Relaxed structures from a DFT study of these cases:
- an S vacancy with added 2 F near the interface of amorphous HfO2 on monolayer MoS2
- an S vacancy near the interface of amorphous HfO2 on monolayer MoS2

They can include metastable forms and reference structures, such as a clean host or a free molecule. Learned potentials proposed many of the starting structures, and made any amorphous part.

A periodic cell (F2H8Hf46Mo16O96S31), relaxed in r2SCAN+rVV10:
199
Lattice="12.6898 0 0 0 10.9897 0 0 0 19.6023" pbc="T T T"
S 4.205 1.409 1.416
S 5.793 4.167 1.445
S 1.036 6.878 1.447
S 2.61 9.672 1.427
S 1.035 1.373 1.485
S 7.401 1.392 1.476
S 8.989 4.141 1.515
S 12.148 4.124 1.499
S 2.623 4.152 1.462
S 4.205 6.913 1.466
S 7.395 6.916 1.485
S 10.559 6.886 1.482
S 5.814 9.682 1.481
S 8.965 9.686 1.523
S 12.126 9.67 1.462
S 10.571 1.408 1.552
Mo 2.632 0.486 3.001
Mo 5.785 0.512 3
Mo 1.069 3.211 3.049
Mo 4.215 3.243 2.971
Mo 7.363 3.233 3.029
Mo 2.631 5.98 3.02
Mo 5.795 5.993 3.022
Mo 8.965 5.989 3.048
Mo 12.159 5.974 3.034
Mo 1.038 8.717 2.984
Mo 7.362 8.742 3.048
Mo 10.569 8.723 3.029
Mo 4.201 8.762 3.005
Mo 8.961 0.503 3.087
Mo 12.165 0.474 3.081
Mo 10.572 3.24 3.092
F 4.239 1.461 4.164
S 2.599 9.636 4.537
S 1.106 1.377 4.61
S 7.322 1.415 4.606
S 10.565 1.399 4.647
S 2.674 4.132 4.58
S 5.761 4.144 4.564
S 8.943 4.159 4.614
S 12.185 4.161 4.618
S 1.063 6.901 4.576
S 4.21 6.927 4.572
S 7.364 6.91 4.595
S 10.563 6.891 4.59
S 8.966 9.616 4.58
S 12.17 9.599 4.575
S 5.754 9.698 4.589
F 3.478 0.371 6.137
H 9.042 10.093 6.709
H 11.225 7.525 7.065
H 9.079 3.427 7.174
O 11.955 10.678 7.199
O 12.134 2.558 7.275
O 12.151 7.57 7.334
O 2.724 2.497 7.39
O 9.216 10.783 7.357
Hf 10.783 1.198 7.547
H 6.324 5.433 7.462
O 6.811 6.276 7.531
O 1.553 4.846 7.61
O 3.691 6.518 7.684
O 5.413 3.868 7.815
O 9.001 2.796 7.91
O 1.984 9.748 7.893
O 4.423 9.716 7.876
Hf 3.209 0.583 8.073
O 5.281 1.084 8.245
Hf 3.6 4.57 8.27
O 11.041 4.989 8.311
Hf 1.044 2.93 8.392
Hf 0.076 9.34 8.368
O 7.646 8.955 8.485
Hf 0.111 5.882 8.556
Hf 3.32 8.183 8.613
Hf 6.684 2.583 8.665
Hf 6.058 10.197 8.857
O 1.324 7.55 9.048
O 1.132 1.088 9.151
O 7.597 0.673 9.263
Hf 7.275 7.004 9.264
O 10.568 0.704 9.44
O 9.198 6.442 9.438
O 10.779 8.839 9.413
Hf 9.18 10.045 9.415
O 7.559 4.423 9.562
Hf 9.682 4.404 9.624
O 5.396 8.033 9.595
O 2.948 3.212 9.725
O 0.574 4.312 9.877
O 3.249 0.134 10.216
O 3.835 5.487 10.185
O 0.498 9.754 10.327
O 6.038 2.538 10.53
O 12.266 6.572 10.48
O 11.201 3.189 10.579
O 3.125 8.269 10.735
O 5.891 10.56 10.789
Hf 10.295 7.36 10.949
O 8.52 8.541 10.865
O 8.649 2.656 11.009
Hf 1.309 0.552 11.085
O 6.595 6.21 11.133
Hf 0.941 7.997 11.158
Hf 10.418 1.558 11.321
Hf 4.703 6.955 11.273
O 8.98 10.929 11.324
Hf 7.205 1.056 11.419
O 10.332 5.34 11.389
Hf 3.084 4.008 11.526
Hf 6.949 4.153 11.568
Hf 12.279 4.685 11.648
Hf 4.098 10.19 11.787
O 1.595 5.379 11.989
O 1.881 2.287 12.109
O 11.722 8.302 12.14
O 12.159 0.766 12.18
O 5.024 4.215 12.358
O 2.13 10.247 12.437
O 5.278 8.602 12.483
Hf 8.36 9.303 12.768
O 4.603 0.612 13.024
O 6.968 2.414 13.045
O 9.377 7.397 13.005
O 1.609 7.876 13.011
O 8.294 4.675 13.056
O 3.852 6.51 13.138
O 7.219 10.871 13.176
O 9.91 1.698 13.302
O 12.386 3.571 13.38
O 10.05 9.84 13.541
O 12.278 6.151 13.64
O 2.889 4.005 13.73
Hf 1.883 6.07 13.984
Hf 11.294 0.361 14.117
Hf 1.417 2.58 14.129
Hf 11.163 7.948 14.062
O 6.123 5.965 14.236
Hf 8.635 3.008 14.29
Hf 5.106 7.747 14.314
Hf 1.702 9.46 14.347
Hf 5.968 0.891 14.412
Hf 8.155 6.29 14.401
O 7.279 8.325 14.39
Hf 4.748 4.471 14.474
O 12.36 9.594 14.559
O 1.821 0.534 14.664
O 3.641 9.093 14.837
O 10.093 6.164 15.145
O 4.894 2.502 15.154
Hf 11.665 4.775 15.163
O 1.032 4.566 15.322
O 12.553 1.745 15.355
O 1.453 7.54 15.359
O 7.614 1.782 15.538
O 10.285 3.263 15.475
O 7.914 4.528 15.53
O 3.53 5.839 15.489
O 5.796 10.317 15.654
O 10.298 0.529 15.808
O 10.037 8.709 15.881
O 2.366 2.587 16.115
O 12.094 6.544 16.404
O 5.337 7.815 16.355
O 7.951 6.952 16.492
Hf 7.164 8.912 16.547
O 5.384 4.507 16.629
O 1.74 9.674 16.639
Hf 1.375 0.713 16.712
Hf 3.983 9.511 16.833
Hf 11.323 2.089 17.032
Hf 4.327 2.445 17.107
Hf 10.281 7.106 17.105
O 11.933 4.086 17.162
Hf 0.93 7.731 17.23
O 8.179 10.517 17.183
O 3.433 0.525 17.312
Hf 1.326 3.983 17.282
Hf 7.29 5.08 17.33
Hf 10.369 10.179 17.341
O 12.172 0.128 17.437
Hf 7.835 1.552 17.494
Hf 3.897 5.99 17.452
O 3.163 7.921 17.811
O 5.891 1.542 17.942
O 1.731 5.921 17.857
O 11.739 8.458 17.928
O 0.65 2.217 18.02
O 3.352 3.99 18.068
O 5.751 9.46 18.125
O 9.831 1.301 18.188
O 7.873 3.437 18.168
O 9.28 5.642 18.224
O 9.125 8.509 18.287
H 5.94 10.356 18.45
O 5.764 6.153 18.521
H 9.668 4.828 18.563
H 5.93 7.035 18.877
H 9.05 8.313 19.224

A periodic cell (F2H8Hf46Mo16O96S31), relaxed in r2SCAN+rVV10:
199
Lattice="12.6898 0 0 0 10.9897 0 0 0 19.6023" pbc="T T T"
S 3.885 1.476 1.388
S 2.285 4.212 1.42
S 5.478 4.232 1.447
S 0.691 6.942 1.421
S 3.893 6.971 1.431
S 2.267 9.732 1.394
S 0.681 1.438 1.461
S 7.077 1.464 1.505
S 11.791 4.19 1.5
S 10.211 6.947 1.518
S 7.079 6.987 1.512
S 11.765 9.74 1.457
S 5.481 9.755 1.469
S 8.615 9.762 1.53
S 10.217 1.483 1.578
S 8.647 4.216 1.55
Mo 3.876 3.31 2.943
Mo 2.297 0.555 2.959
Mo 5.444 0.579 3.001
Mo 0.733 3.277 3.022
Mo 2.299 6.045 2.977
Mo 11.828 6.041 3.035
Mo 5.461 6.061 3.02
Mo 0.697 8.785 2.959
Mo 3.862 8.828 2.977
Mo 10.219 8.795 3.042
Mo 11.83 0.542 3.079
Mo 8.624 0.568 3.12
Mo 7.025 3.299 3.059
Mo 10.234 3.311 3.117
Mo 8.627 6.057 3.089
Mo 7.019 8.814 3.053
F 3.874 1.535 4.137
S 2.336 4.202 4.542
S 0.749 6.969 4.545
S 3.859 6.997 4.544
S 2.261 9.715 4.506
S 0.797 1.445 4.585
S 6.97 1.476 4.63
S 5.399 4.212 4.564
S 11.871 4.227 4.618
S 7.009 6.985 4.612
S 10.244 6.964 4.615
S 8.613 9.68 4.602
S 11.836 9.663 4.567
S 5.401 9.76 4.576
S 10.254 1.464 4.673
S 8.604 4.224 4.651
F 3.475 0.286 6.114
H 9.021 10.067 6.717
H 11.289 7.498 7.104
H 9.159 3.394 7.172
O 12.1 10.673 7.2
O 12.221 2.535 7.275
O 12.222 7.542 7.348
O 2.833 2.471 7.376
O 9.366 10.699 7.355
Hf 10.88 1.162 7.533
H 6.444 5.392 7.462
O 6.937 6.233 7.531
O 1.654 4.82 7.609
O 3.803 6.481 7.679
O 5.522 3.835 7.811
O 9.088 2.76 7.905
O 2.088 9.701 7.906
O 4.524 9.682 7.865
Hf 3.305 0.544 8.056
O 5.38 1.048 8.224
Hf 3.707 4.534 8.264
O 11.137 4.955 8.309
Hf 1.147 2.899 8.377
Hf 0.176 9.309 8.367
O 7.747 8.924 8.478
Hf 0.207 5.848 8.555
Hf 3.422 8.147 8.607
Hf 6.788 2.548 8.657
Hf 6.156 10.162 8.853
O 1.425 7.511 9.044
O 1.248 1.059 9.139
O 7.699 0.635 9.249
Hf 7.383 6.97 9.264
O 10.665 0.674 9.426
O 9.305 6.41 9.44
O 10.886 8.807 9.422
Hf 9.284 10.005 9.411
O 7.662 4.391 9.563
Hf 9.783 4.369 9.624
O 5.501 8.001 9.588
O 3.048 3.183 9.719
O 0.672 4.274 9.869
O 3.355 0.099 10.206
O 3.942 5.452 10.18
O 0.602 9.723 10.325
O 6.142 2.503 10.523
O 12.368 6.537 10.48
O 11.303 3.154 10.577
O 3.228 8.237 10.727
O 5.995 10.527 10.784
O 8.621 8.505 10.861
O 8.753 2.621 11.002
Hf 10.399 7.325 10.953
Hf 1.415 0.523 11.075
O 6.699 6.178 11.131
Hf 1.044 7.963 11.153
Hf 10.523 1.521 11.314
Hf 4.807 6.924 11.264
O 9.085 10.895 11.318
Hf 7.31 1.024 11.411
O 10.436 5.304 11.389
Hf 3.189 3.977 11.52
Hf 7.053 4.12 11.566
Hf 12.383 4.648 11.643
Hf 4.202 10.159 11.78
O 1.698 5.347 11.981
O 1.985 2.257 12.103
O 11.828 8.269 12.139
O 12.263 0.734 12.173
O 5.13 4.178 12.356
O 2.236 10.221 12.43
O 5.38 8.569 12.477
Hf 8.464 9.272 12.762
O 4.709 0.589 13.011
O 7.078 2.383 13.04
O 9.483 7.366 13.005
O 1.719 7.846 13.002
O 8.397 4.649 13.057
O 3.957 6.471 13.129
O 7.322 10.838 13.169
O 10.015 1.671 13.296
O 12.494 3.543 13.378
O 10.151 9.81 13.543
O 12.386 6.124 13.644
O 2.993 3.976 13.724
Hf 1.985 6.039 13.979
Hf 11.396 0.333 14.117
Hf 1.525 2.551 14.124
Hf 11.271 7.921 14.063
O 6.232 5.932 14.238
Hf 8.747 2.982 14.286
Hf 5.201 7.707 14.303
Hf 1.808 9.432 14.339
Hf 6.071 0.869 14.398
Hf 8.265 6.264 14.405
O 7.382 8.293 14.384
Hf 4.853 4.441 14.47
O 12.468 9.57 14.549
O 1.935 0.508 14.657
O 3.749 9.066 14.823
O 5.004 2.475 15.149
O 10.201 6.143 15.15
Hf 11.773 4.75 15.168
O 12.663 1.714 15.35
O 1.14 4.537 15.322
O 1.556 7.513 15.348
O 7.728 1.744 15.526
O 10.394 3.235 15.472
O 8.03 4.509 15.535
O 3.637 5.811 15.484
O 5.898 10.296 15.644
O 10.407 0.5 15.809
O 10.169 8.682 15.89
O 2.481 2.562 16.11
O 5.435 7.785 16.343
O 12.207 6.503 16.415
O 8.067 6.949 16.52
Hf 7.247 8.892 16.523
O 5.495 4.477 16.625
O 1.856 9.647 16.625
Hf 1.493 0.686 16.704
Hf 4.086 9.484 16.822
Hf 11.437 2.056 17.027
Hf 4.441 2.417 17.106
Hf 10.406 7.088 17.115
O 12.045 4.049 17.163
Hf 1.053 7.699 17.229
O 8.295 10.454 17.197
O 3.546 0.496 17.307
Hf 1.44 3.954 17.283
Hf 7.405 5.05 17.334
O 12.295 0.101 17.433
Hf 4.005 5.959 17.45
Hf 10.501 10.145 17.354
Hf 7.952 1.503 17.477
O 3.27 7.894 17.801
O 6.008 1.504 17.924
O 1.847 5.889 17.862
O 11.897 8.433 17.924
O 0.771 2.187 18.016
O 7.985 3.392 18.146
O 3.465 3.958 18.073
O 5.858 9.42 18.118
O 9.948 1.259 18.182
O 9.403 5.602 18.216
O 9.357 8.509 18.381
H 9.804 4.788 18.54
O 5.86 6.122 18.518
H 6.051 10.309 18.458
H 6.034 7.008 18.863
H 9.499 8.267 19.302

A periodic cell (F2H8Hf46Mo16O96S31, charge +1, net moment 1 μB), relaxed in r2SCAN+rVV10:
199
Lattice="12.6898 0 0 0 10.9897 0 0 0 19.6023" pbc="T T T"
S 4.199 1.383 1.404
S 2.619 4.131 1.45
S 5.782 4.141 1.433
S 1.032 6.864 1.441
S 2.602 9.648 1.418
S 1.022 1.35 1.461
S 7.392 1.368 1.462
S 10.556 1.387 1.533
S 8.978 4.121 1.5
S 12.136 4.109 1.477
S 4.196 6.889 1.455
S 7.388 6.892 1.474
S 10.551 6.867 1.47
S 12.123 9.641 1.452
S 5.809 9.656 1.469
S 8.959 9.661 1.512
Mo 2.622 0.467 2.983
Mo 5.778 0.486 2.987
Mo 1.054 3.191 3.022
Mo 4.207 3.212 2.961
Mo 7.354 3.209 3.015
Mo 2.624 5.959 3.011
Mo 5.787 5.969 3.009
Mo 8.957 5.966 3.036
Mo 12.151 5.955 3.021
Mo 1.036 8.7 2.985
Mo 4.196 8.74 2.993
Mo 7.356 8.718 3.037
Mo 10.562 8.701 3.019
Mo 8.952 0.48 3.072
Mo 12.149 0.453 3.059
Mo 10.561 3.22 3.073
F 4.227 1.415 4.164
S 2.607 9.63 4.533
S 1.077 1.362 4.575
S 7.315 1.392 4.592
S 10.555 1.38 4.631
S 2.661 4.102 4.563
S 5.753 4.118 4.551
S 8.935 4.135 4.599
S 12.175 4.138 4.596
S 1.056 6.878 4.566
S 4.204 6.905 4.558
S 7.357 6.884 4.583
S 10.556 6.868 4.578
S 8.959 9.595 4.569
S 12.16 9.584 4.563
S 5.751 9.673 4.577
F 3.158 0.591 6.209
H 9.03 10.094 6.698
H 11.259 7.495 7
H 9.085 3.424 7.165
O 11.975 10.689 7.201
O 12.155 2.552 7.294
O 12.167 7.556 7.324
O 9.232 10.771 7.353
Hf 10.779 1.195 7.533
H 6.367 5.43 7.467
O 6.814 6.294 7.544
O 2.874 2.593 7.589
O 1.555 4.833 7.627
O 3.68 6.584 7.645
O 5.432 3.912 7.824
O 9.017 2.797 7.905
O 1.981 9.748 7.946
O 4.405 9.761 7.864
Hf 3.207 0.528 8.172
O 5.277 1.089 8.251
Hf 3.641 4.678 8.255
O 11.082 4.974 8.339
Hf 0.049 9.331 8.366
Hf 0.982 2.981 8.464
O 7.646 8.967 8.486
Hf 0.12 5.91 8.567
Hf 3.316 8.215 8.633
Hf 6.684 2.591 8.661
Hf 6.064 10.208 8.865
O 1.328 7.558 9.062
O 1.191 1.121 9.16
O 7.599 0.67 9.257
Hf 7.288 7.024 9.27
O 10.575 0.708 9.428
O 9.207 6.43 9.436
O 10.789 8.833 9.402
Hf 9.188 10.045 9.411
O 2.985 3.185 9.62
O 7.571 4.409 9.565
Hf 9.689 4.393 9.634
O 5.382 8.051 9.585
O 0.614 4.32 9.921
O 3.806 5.473 10.176
O 3.258 0.114 10.258
O 0.482 9.767 10.318
O 6.043 2.535 10.526
O 12.277 6.571 10.492
O 11.231 3.183 10.576
O 3.122 8.261 10.75
O 5.886 10.569 10.795
O 8.526 8.535 10.857
O 8.667 2.654 11.005
Hf 10.297 7.35 10.953
Hf 1.299 0.528 11.103
O 6.585 6.207 11.112
Hf 0.933 8.016 11.17
Hf 10.427 1.555 11.32
Hf 4.696 6.95 11.277
O 8.99 10.925 11.317
Hf 7.216 1.057 11.419
O 10.335 5.332 11.393
Hf 3.075 3.975 11.534
Hf 6.948 4.153 11.565
Hf 12.278 4.69 11.686
Hf 4.114 10.176 11.831
O 1.615 5.349 12.002
O 1.901 2.283 12.08
O 11.719 8.306 12.138
O 12.171 0.762 12.182
O 5.006 4.219 12.33
O 2.12 10.22 12.436
O 5.305 8.586 12.472
Hf 8.362 9.294 12.767
O 6.967 2.415 13.037
O 8.298 4.668 13.045
O 9.382 7.388 12.997
O 1.596 7.858 13.016
O 4.595 0.606 13.051
O 3.854 6.519 13.137
O 7.222 10.867 13.168
O 9.916 1.687 13.296
O 12.392 3.543 13.378
O 10.05 9.831 13.542
O 12.271 6.124 13.613
O 2.909 3.98 13.703
Hf 1.901 6.06 13.989
Hf 11.296 0.35 14.122
Hf 1.424 2.563 14.133
Hf 11.163 7.936 14.066
O 6.128 5.951 14.216
Hf 8.64 3.002 14.286
Hf 5.126 7.741 14.316
Hf 5.983 0.878 14.425
Hf 8.161 6.278 14.396
O 7.288 8.313 14.386
Hf 1.702 9.441 14.357
Hf 4.763 4.456 14.478
O 12.36 9.58 14.561
O 1.819 0.521 14.653
O 3.653 9.087 14.818
O 10.097 6.15 15.137
O 4.905 2.491 15.154
Hf 11.669 4.762 15.162
O 1.042 4.549 15.306
O 12.559 1.737 15.354
O 1.47 7.524 15.361
O 7.624 1.771 15.532
O 10.29 3.253 15.471
O 7.913 4.516 15.521
O 3.533 5.807 15.482
O 5.807 10.296 15.649
O 10.304 0.521 15.807
O 10.037 8.696 15.875
O 2.372 2.575 16.102
O 12.099 6.547 16.376
O 5.343 7.797 16.35
O 7.956 6.934 16.482
O 5.391 4.499 16.619
Hf 7.181 8.896 16.558
O 1.744 9.661 16.629
Hf 1.379 0.702 16.709
Hf 3.993 9.498 16.825
Hf 11.33 2.08 17.033
Hf 4.333 2.43 17.106
Hf 10.284 7.093 17.1
O 11.942 4.082 17.154
Hf 0.933 7.72 17.231
O 8.187 10.512 17.17
O 3.438 0.512 17.302
Hf 1.335 3.973 17.275
Hf 7.297 5.068 17.328
Hf 10.372 10.169 17.339
O 12.178 0.115 17.432
Hf 3.903 5.979 17.448
Hf 7.844 1.543 17.493
O 1.732 5.911 17.848
O 3.169 7.909 17.8
O 5.898 1.528 17.933
O 11.734 8.441 17.927
O 0.657 2.209 18.012
O 3.357 3.979 18.06
O 5.759 9.448 18.119
O 9.839 1.287 18.184
O 7.882 3.426 18.162
O 9.283 5.631 18.217
O 9.105 8.496 18.265
H 5.947 10.344 18.444
O 5.768 6.134 18.516
H 9.67 4.822 18.571
H 5.933 7.009 18.891
H 9.006 8.311 19.202

A periodic cell (F2H8Hf46Mo16O96S31, charge +2), relaxed in r2SCAN+rVV10:
199
Lattice="12.6898 0 0 0 10.9897 0 0 0 19.6023" pbc="T T T"
S 0.622 1.437 1.445
S 3.829 1.477 1.373
S 2.23 4.214 1.412
S 5.417 4.237 1.444
S 0.633 6.941 1.425
S 3.836 6.969 1.434
S 2.206 9.727 1.389
S 7.016 1.465 1.498
S 8.579 4.223 1.548
S 11.73 4.194 1.491
S 10.147 6.944 1.527
S 7.016 6.988 1.52
S 5.422 9.749 1.466
S 11.706 9.73 1.456
S 8.551 9.754 1.53
S 10.152 1.482 1.569
Mo 2.239 0.556 2.942
Mo 3.816 3.307 2.933
Mo 5.382 0.579 2.988
Mo 0.672 3.274 3.007
Mo 2.241 6.042 2.977
Mo 11.766 6.039 3.033
Mo 5.399 6.06 3.023
Mo 0.635 8.784 2.961
Mo 3.8 8.83 2.973
Mo 10.157 8.796 3.042
Mo 11.768 0.544 3.063
Mo 8.562 0.568 3.11
Mo 6.962 3.299 3.052
Mo 10.169 3.311 3.103
Mo 8.561 6.057 3.094
Mo 6.957 8.815 3.058
F 3.814 1.531 4.119
S 2.274 4.19 4.529
S 0.688 6.964 4.537
S 3.798 6.997 4.54
S 2.206 9.726 4.495
S 0.737 1.446 4.563
S 6.91 1.474 4.618
S 5.338 4.205 4.559
S 8.542 4.218 4.644
S 11.809 4.22 4.602
S 6.945 6.984 4.616
S 10.184 6.963 4.614
S 8.552 9.688 4.599
S 11.773 9.673 4.556
S 5.335 9.769 4.567
S 10.193 1.466 4.657
F 3.372 0.333 6.111
H 9.01 10.06 6.724
H 11.282 7.509 7.111
O 12.216 2.536 7.226
H 9.175 3.41 7.185
O 12.107 10.683 7.167
O 12.22 7.547 7.342
O 9.379 10.693 7.346
O 2.918 2.519 7.437
Hf 10.871 1.165 7.521
H 6.476 5.389 7.486
O 6.983 6.224 7.544
O 1.651 4.843 7.62
O 3.806 6.498 7.672
O 5.537 3.858 7.837
O 9.106 2.765 7.909
O 2.099 9.709 7.906
O 4.534 9.709 7.85
Hf 3.32 0.53 8.067
O 5.396 1.057 8.219
Hf 1.13 2.913 8.339
Hf 3.728 4.575 8.271
O 11.176 4.941 8.346
Hf 0.175 9.331 8.354
O 7.769 8.929 8.476
Hf 0.224 5.895 8.56
Hf 3.433 8.174 8.598
Hf 6.803 2.551 8.66
Hf 6.178 10.17 8.849
O 1.432 7.538 9.039
O 1.269 1.076 9.108
O 7.717 0.636 9.248
Hf 7.414 6.986 9.278
O 10.692 0.678 9.415
O 9.345 6.398 9.425
O 10.91 8.806 9.416
Hf 9.307 10.005 9.409
O 7.684 4.395 9.579
O 5.518 8.01 9.565
O 2.908 3.247 9.7
Hf 9.787 4.356 9.665
O 0.637 4.243 9.866
O 3.371 0.122 10.207
O 4.004 5.402 10.196
O 0.602 9.758 10.305
O 6.159 2.505 10.526
O 12.409 6.538 10.499
O 11.339 3.158 10.597
O 3.243 8.239 10.705
O 6.006 10.533 10.777
O 8.644 8.495 10.853
O 8.79 2.631 10.99
Hf 10.429 7.328 10.961
Hf 1.431 0.536 11.063
O 6.714 6.188 11.133
Hf 1.055 8.01 11.152
Hf 10.552 1.51 11.32
Hf 4.821 6.941 11.252
O 9.111 10.892 11.314
Hf 7.331 1.02 11.409
O 10.453 5.31 11.403
Hf 3.23 3.955 11.574
Hf 7.066 4.123 11.585
Hf 12.395 4.66 11.701
Hf 4.222 10.175 11.792
O 1.73 5.295 11.975
O 2.036 2.247 12.111
O 11.846 8.285 12.138
O 12.29 0.74 12.177
O 5.162 4.149 12.388
O 2.235 10.205 12.404
O 5.386 8.572 12.471
Hf 8.486 9.266 12.766
O 4.724 0.602 13.012
O 7.116 2.375 13.034
O 9.51 7.365 13.005
O 1.74 7.829 12.989
O 8.421 4.645 13.06
O 3.978 6.458 13.106
O 7.332 10.827 13.156
O 10.036 1.665 13.294
O 12.516 3.523 13.392
O 12.399 6.101 13.615
O 10.168 9.808 13.555
O 3.025 3.967 13.737
Hf 2.018 6.034 13.98
Hf 11.418 0.331 14.126
Hf 1.554 2.536 14.139
Hf 11.291 7.92 14.072
O 6.256 5.925 14.238
Hf 8.773 2.979 14.294
Hf 5.219 7.695 14.299
Hf 1.83 9.424 14.332
Hf 6.098 0.866 14.401
Hf 8.287 6.261 14.409
O 7.401 8.287 14.378
Hf 4.888 4.433 14.498
O 12.491 9.568 14.546
O 1.961 0.499 14.653
O 3.772 9.063 14.813
O 5.032 2.464 15.166
Hf 11.797 4.746 15.176
O 10.224 6.138 15.15
O 1.167 4.536 15.324
O 1.576 7.504 15.337
O -0.001 1.703 15.359
O 7.753 1.736 15.527
O 10.422 3.228 15.479
O 8.05 4.505 15.54
O 3.669 5.822 15.477
O 5.92 10.297 15.646
O 10.43 0.502 15.823
O 10.201 8.678 15.897
O 2.503 2.553 16.115
O 5.456 7.782 16.338
O 12.229 6.511 16.4
O 8.094 6.949 16.526
Hf 7.265 8.891 16.52
O 5.517 4.476 16.634
O 1.879 9.638 16.616
Hf 1.518 0.675 16.707
Hf 4.108 9.478 16.818
Hf 11.464 2.053 17.036
Hf 4.462 2.402 17.119
Hf 10.426 7.08 17.12
O 12.07 4.05 17.169
Hf 1.082 7.695 17.225
O 8.322 10.444 17.204
O 3.566 0.488 17.316
Hf 1.466 3.949 17.288
Hf 7.429 5.048 17.342
O 12.318 0.092 17.438
Hf 10.522 10.136 17.367
Hf 7.974 1.494 17.48
Hf 4.029 5.956 17.452
O 3.292 7.89 17.801
O 6.034 1.491 17.936
O 1.87 5.886 17.859
O 11.927 8.419 17.936
O 0.789 2.179 18.022
O 3.487 3.952 18.079
O 5.88 9.413 18.12
O 9.973 1.248 18.198
O 8.006 3.384 18.152
O 9.426 5.596 18.227
O 9.395 8.506 18.4
H 9.83 4.775 18.535
O 5.88 6.129 18.523
H 6.073 10.305 18.453
H 6.052 7.03 18.828
H 9.571 8.252 19.312
